DFT results

[HSE06 on r2SCAN geometries] low-density a-InGaZnO4 model with ρ = 5.53 g·cm⁻³, Zn atom (bonded to 4 O; 3.36 Å from the defect) at an O vacancy (charge +2; the missing O was bonded to 1 In and 2 Ga; nearest metals In at 2.1 Å, Ga at 2.6 Å, Ga at 2.6 Å, In at 3.3 Å and Zn at 3.4 Å) (remark: such values missed their lab check; a learned potential made the glass): ⁶⁷Zn quadrupolar coupling constant C_Q = 21.4 MHz
[RPBE on r2SCAN geometries] MoP [P-6m2], Co migration by the vacancy mechanism, on P's site, paired with a vacancy of P, rich limits set by the pure elements or spontaneous vacancies, ignoring other compounds (remark: the same calculation in r2SCAN missed its lab check; an upper bound; diffusion in real samples may be far faster): E_a for diffusion, equilibrium c_v, Mo-rich = 3.25 eV, E_a for diffusion, equilibrium c_v, P-rich = 4.50 eV
[HSE06] zinc-blende SiGe [F-43m, cubic], substitutional Ga on the Si site next to a Si-site vacancy, an ordered alloy, net spin 1 μB at charge -2 and 0 μB at charge -3 (remark: the same atoms are lower as another defect; the pair isn't bound at some charges; such values missed their lab check): emission linewidth at 0 K for hole capture by the -3 charge state = 0.10 eV
[PBE0-D3(BJ)//ωB97X-D3(BJ)] gas-phase dissociative ionization e⁻ + Se(iPr)Cl → Se(iPr)⁺ + Cl + 2 e⁻ (remark: not checked against measurements): thermodynamic threshold (T = 0 K) = 11.21 eV
[r2SCAN+rVV10] atomic F adsorbed on chlorinated monoclinic HfO2(-111), with 2.3 terminal Cl and 6.9 bridging Cl per nm², coverage 0.76 per nm²: min. d(F–Hf), adsorbate F to surface Hf = 2.14 Å
[ωB97M-V//ωB97X-D3(BJ)] gas-phase dissociation IrMe⁻ → Ir⁻ + CH3 (remark: not checked against measurements): E_diss at 0 K = 2.43 eV
[rev-vdW-DF2] an adatom of Li on free-standing monolayer 2H-WS2 (remark: a shallow level, mostly set by the cell's size; depends on the cell's size; such values missed their lab check): (0/+) thermodynamic transition level above the valence band edge = 1.45 eV, (0/+) thermodynamic transition level below the conduction band edge = 0.42 eV, (+1/0) transition level referenced to vacuum = -4.48 eV
[PBEsol ΔSCF on r2SCAN+rVV10 geometries] adsorbate-free Ir(111), Ga atom (in CH3Ga; bonded to C, and to 3 Ir of the surface) of reacted GaMe3 (split into CH3Ga (on Ir) and 2 × CH3 (on Ir)), coverage 0.98 per nm² (remark: not checked against measurements; other products may be lower): core-level Ga 2p3/2 binding-energy shift (relative to Ga bonded to 3 C in gaseous GaMe3, after adding the adsorbate-free surface's work function) = -1.31 eV
[RPBE//rev-vdW-DF2] the reaction MoH2Cp2(g) + 2 NH3(g) → Mo(s) + 4 C2H4(g) + 2 HCN(g) (remark: this method missed its lab check, putting depositions too far uphill): ΔE_rxn (electronic) = 2.99 eV, reaction Gibbs energy at 200 °C with all gaseous species at partial pressures of 1 bar = 0.18 eV, reaction Gibbs energy at 300 °C with all gaseous species at partial pressures of 1 bar = -0.37 eV, reaction Gibbs energy at 400 °C with all gaseous species at partial pressures of 1 bar = -0.91 eV
[scalar-relativistic Hartree-Fock] an isolated pair of neutral Be and O atoms, lowest electronic state found, head-on collision, by centre-of-mass energy (remark: not checked against measurements): distance of closest approach at 1000 eV = 0.1803 Å, distance of closest approach at 3000 eV = 0.0913 Å
[r2SCAN+rVV10] adsorbed O3 on a bare β-Ga2O3 (010) surface, coverage 0.73 per nm², intact (remark: the program warned about an electronic state; the gap nearly closes, so it's sensitive to the cell and method; the surface is metastable, as it has a lower form): min. d(O–Ga), adsorbate O to surface Ga = 1.95 Å, largest change in d(O–O) from the free to the adsorbed molecule = 0.087 Å
[ωB97M-V//ωB97X-D3(BJ)] CHCl⁺ + F dissociation pathway of isolated CHFCl⁺ (remark: not checked against measurements): E_diss at 0 K = 5.62 eV
[HSE06] H interstitial near the amorphous HfO2/amorphous InGaZn4O7 interface, 5.8 Å into the amorphous HfO2 from interface 2, bonded to 1 O at charge +1, bonded to 2 Hf at charge -1 (remark: one site in one model; this method missed its lab check): isotropic hyperfine coupling constant A_iso of the 1H nucleus with the most spin density, charge state 0 = 1292.9 MHz
[rev-vdW-DF2] bare p(2x2) Si(100) slab with buckled Si–Si dimers, band of the rock of CH3 bonded to N (mixed with the rock of CH3 bonded to C; rock of CH2 bonded to C and N; the higher in wavenumber of 2 such; 3 modes per cell) at the reacting site after the step Hf(NEtMe)4 → Hf(NEtMe)3* + NEtMe*, 1.2 nm² cell (remark: not checked against measurements; the product may have lower forms): out-of-plane IR intensity per cell = 8.5 km/mol
[r2SCAN+rVV10] wurtzite Al0.75Sc0.25N with La on 16.7% of the cation sites, (0001) film at +2% biaxial strain, one quasi-random Al28Sc12La8N48 cell: effective coordination number of nitrogen = 3.4, average first-shell bond length of N = 1.986 Å
[PBEsol + Boltzmann transport with electron-phonon scattering] LiAg2Ge [Fm-3m] (remark: the same calculation in r2SCAN missed its lab check on Hall coefficients for a constant mean free path): ordinary low-field Hall coefficient R_H at 295 K (negative for electrons) = 1.20 ×10⁻¹⁰ m³/C, lattice-scattering-limited Hall mobility at 295 K = 11 cm2/V·s
[rev-vdW-DF2//r2SCAN+rVV10] clean tungsten (110) surface, reaction Hf(NMe2)4 → Hf(NMe2)3* + NMe2* (Hf(NMe2)4 = tetrakis(dimethylamido)hafnium) at a full inhibitor layer of iodoethane (bound by EtI → C2H4* + I* + ½ H2; 2.7 per nm²), 1.48 nm² cell (remark: not checked against measurements; from a constrained structure, not a true saddle; the inhibitors move aside, over an unknown barrier; the top may be a constrained point on the way into the layer): transition-state energy referenced to the reactants at infinite separation = 0.27 eV, reaction barrier from the adsorbed state = 0.95 eV, shift of the transition-state energy by the inhibitor, inhibited less uninhibited surface, each at its best site = 3.28 eV
[ωB97M-V//r2SCAN+rVV10] SiCl2 precursor or reactant on an unpassivated α-Al2O3(0001) surface, coverage 0.73 per nm², reacted: split into Si (on O) and 2 × Cl (on Al), 2 Si-Cl bonds opened (remark: not checked against measurements): adsorption energy with surface reaction, referenced to the gas-phase molecule (exothermic negative) = -4.21 eV
[LAK on r2SCAN geometries] non-crystalline In2O3, O atom (bonded to 3 In; 1.69 Å from the defect) at interstitial H (charge -1; as a hydroxyl; nearest metals In at 2.2 Å, In at 2.4 Å, In at 2.5 Å, In at 3.0 Å and In at 3.4 Å) (remark: such values missed their lab check; a learned potential made the glass; it may ionize in a larger cell; metals trap two of the electrons, and in HSE06 such forms are almost never as stable as charge +1): ¹⁷O quadrupolar coupling constant C_Q = 5.25 MHz
[transition-state theory on PBE0-D3(BJ)] the gas-phase reaction SiH3(NEt2) → SiH2 + HNEt2 (remark: not checked against measurements; the saddle lies below the separated products): log10 of the high-pressure-limit rate constant in s⁻¹ at 200 °C = -15.7, log10 of the high-pressure-limit rate constant in s⁻¹ at 300 °C = -10.6, log10 of the high-pressure-limit rate constant in s⁻¹ at 400 °C = -7.0
[r2SCAN+rVV10] (0001)-oriented WZ AlN between two shorted SrMoO3(001) electrodes terminated by MoO2 planes, 8 cation planes thick, cubic perovskite SrMoO3 strained to fit the film, single domain, planes counted from the interface that the polarization points away from (remark: not checked against measurements; an electrode reconstructed; an interface reacted): mean net Bader charge on the cations of cation layer 7 = 2.39 e, mean net Bader charge on the cations of cation layer 8 = 2.37 e
[TASK] Ti on In's site with added H near the interface of amorphous HfO2 on amorphous In2O3, 3.0 Å into the amorphous In2O3 from interface 1 (remark: one site in one model; shallow levels aren't counted): stable charge state at the VBM of amorphous In2O3 = 4 e, stable charge q with the Fermi energy at the amorphous In2O3 conduction-band edge = 2 e
[HSE06 on r2SCAN geometries] a-InGaZnO (In:Ga:Zn = 3:1:1), O atom (bonded to 4 In; 2.99 Å from the defect) (the higher in coupling of 2 such) at interstitial H (charge -1; as H on metal; nearest metals In at 2.0 Å, In at 2.0 Å, In at 2.8 Å, In at 2.9 Å and In at 3.0 Å) (remark: such values missed their lab check; a learned potential made the glass; usually not the lowest form at this charge; includes a lasting rearrangement of the glass): ¹⁷O quadrupolar coupling constant C_Q = 2.83 MHz
[PBEsol on HSE06 geometries] 4H-silicon carbide, substitutional Cl on the C site next to a Si-site vacancy, 4H polytype, charge 0, spin 1/2, on the hexagonal site of C and the quasi-cubic site of Si, about C1 symmetry, nucleus: Cl with 3 Si at 2.26 to 2.28 Å, part of the defect, 3.02 Å from the atom with the most spin: eQV_zz/h for ³⁵Cl = 15.9 MHz, atomic spin population (Voronoi partitioning) = 0.014 electrons
[r²SCAN] Os [P63/mmc], free-standing 0.44 nm diameter [2-1-10] nanowire, 3 atoms per repeat, 300 K, current along the wire (remark: not checked against measurements; magnetic here, unlike the bulk, perhaps spuriously; another spin state competes): ballistic conductance at E − E_F = -0.2 eV = 2.04 G₀, ballistic conductance at E − E_F = -0.1 eV = 1.91 G₀, ballistic conductance at E − E_F = +0.1 eV = 2.27 G₀, ballistic conductance at E − E_F = +0.2 eV = 2.85 G₀
[ωB97M-V/C-PCM//B3LYP-D4] reaction in water in which peracetic acid oxidizes the Si–Si bond of Si(OH)F2–SiH3 (a molecular model of silicon), 3 further explicit waters, etchant at 1 mol/L, multistep oxidation (remark: this method missed its lab check): Gibbs energy change ΔG for forming the prereaction complex from the separated reactants at 25 °C = 17.4 kJ mol⁻¹, Gibbs free energy of the first transition state (Si-O bond formation and H transfer) relative to the separated reactants at 25 °C = 57.1 kJ mol⁻¹, free energy ΔG of the reaction intermediate referenced to infinitely separated reactants (adduct, 25 °C) = 49.2 kJ mol⁻¹, ΔG(TS2) vs. separated reactants (Si–O forming, Si–Si and O–O breaking, 25 °C) = 68.0 kJ mol⁻¹, Gibbs free energy change from the separated reactants to the product complex at 25 °C = -523.9 kJ mol⁻¹
[transition-state theory on optB88-vdW//r2SCAN+rVV10 (no better than guessing on published processes)] clean Cu(111) compared with amorphous SiO2 with an OH density of 4.1 nm⁻², initial uptake of triethylaluminium after the inhibitor (dimethylamino)trimethylsilane (100 Pa; a layer with a one-molecule gap in each cell wherever it stays), precursor at 10 Pa (remark: r2SCAN+rVV10 missed its lab check on sticking probabilities; first steps on ideal surfaces, not a film's selectivity; one patch of a glass that a learned potential made; the limits are for a further step that takes 1 s or no time; the slab has a lower form; this approach missed its lab check on selectivity; uptake on Cu(111) may be too high; uptake on SiO2 may be too high): lower bound on the base-10 logarithm of the uptake rate on Cu(111) relative to SiO2 at 150 °C = -1.2, lower bound on the base-10 logarithm of the uptake rate on Cu(111) relative to SiO2 at 250 °C = -0.8, upper bound on log10 of the uptake-rate ratio, Cu(111) to SiO2, at 150 °C = 0.7, upper bound on log10 of the uptake-rate ratio, Cu(111) to SiO2, at 250 °C = 1.7
[HSE06 on r2SCAN geometries] a-InGaZnO (In:Ga:Zn = 1:1:2), O atom (bonded to 3 In and 1 Ga at 1.85 to 2.37 Å), defect-free, quenched sample 3 (remark: such values missed their lab check; a learned potential made the glass): ¹⁷O quadrupolar coupling constant C_Q = -3.42 MHz
[transition-state theory on HSE06-D3(BJ)//r2SCAN+rVV10] non-crystalline TiO2 with 4.1 surface OH groups per square nanometer, MoO2Cl2 adsorbed, 1.46 nm² cell, gas at 10 Pa (remark: not checked against measurements; one patch of a glass that a learned potential made): log10 of the equilibrium fractional coverage by the intact molecule at 250 °C, ignoring reactions = -1.7
[r2SCAN+rVV10] rutile-structured TiO2 with Ti-site Zr substitution (1 in 8 f.u.), (101) film clamped to the lattice of MoO2, space group P1, the ideal rutile cell's axes (remark: not checked against measurements; for one orientation of the dopants; the cell is polar, so this may be a frozen ferroelectric's response; undoped rutile TiO2 comes out much too soft; includes local shifts around the defects): P_ionic from formal oxidation states = 8.7 μC/cm²
[HSE06 on r2SCAN+rVV10 geometries] monoclinic P21/c ZrO2 co-doped with Al (6.25%) and Ta (6.25%) on the cation sublattice, clamped to the polar phase's (001) plane at 0% biaxial strain, in its own lowest orientation, one quasi-random Zr28Al2Ta2O64 cell (remark: not checked against measurements): calculated bandgap energy (counting any defect levels) = 5.10 eV
[PBEsol on HSE06 geometries] zinc-blende GaAs [F-43m], interstitial C, charge 0, spin 1, about Cs symmetry, nucleus: As with 4 Ga at 2.43 to 2.45 Å, 3.48 Å from the atom with the most spin, mean of 4 alike: quadrupole coupling constant e²qQ/h of ⁷⁵As = -11.7 MHz, atomic spin population (Voronoi partitioning) = 0.034 electrons